Computed values

bixbyite In₂O₃, chromium atom occupying an indium lattice site, charge +2, spin 1/2, on the In site with 6 O at a mean 2.19 Å, about C2 symmetry, nucleus: In with 5 O at 2.14 to 2.17 Å, 3.47 Å from the atom with the most spin, mean of 2 alike by PBEsol on HSE06 geometries => e²Qq/h of ¹¹⁵In 242 MHz, spin density integrated over the atom's Voronoi cell 0.002 electrons